Calculated properties

Task: estimate the r2SCAN+rVV10 result for Ba4AsSe2I (P2/m).
Answer: nearest neighbours (Ba–Se) 3.24 Å, nearest neighbours (Ba–As) 3.28 Å and nearest neighbours (Ba–I) 3.47 Å

Task: estimate the r2SCAN result for Pd5Pt4Ga4 (I4/m).
Answer: electrons per atom (filled shells, Ga 4p) 2.1 and band centre from the Fermi level (filled shells, Ga 4p) -4.31 eV

Task: estimate the r2SCAN result for the Ti-Ta-Mo compound TiTa3Mo2 (P4/mmm).
Answer: mean Bader charge (Ti) 0.93 e, mean Bader charge (Ta) 0.12 e and mean Bader charge (Mo) -0.65 e

Q: What does r2SCAN give for the neodymium palladium antimonide NdPdSb (P63/mmc)?
A: The states at the Fermi level is 0.33 per eV per atom.

Q: What does r2SCAN+U give for the rubidium platinum neptunium oxide Rb2PtNp3O12 (R-3m)?
A: The nearest neighbours (Pt–O) is 1.98 Å, the nearest neighbours (Np–O) is 1.99 Å and the nearest neighbours (Rb–O) is 3.29 Å.

Task: estimate the r2SCAN result for the francium platinum fluoride Fr2PtF6 (P-3m1).
Answer: volume 19.9 Å³/atom

Task: estimate the r2SCAN result for the Zr-Pd-Pt compound ZrPd2Pt (Cmcm).
Answer: elastic constant (C44) 60.9 GPa, elastic constant (C55) 52.9 GPa and elastic constant (C66) 92.1 GPa

Q: What does HSE06 give for the francium lithium promethium iodide Fr2LiPmI6 (Fm-3m) (remark: 4f levels left out)?
A: The theoretical band gap is 3.91 eV.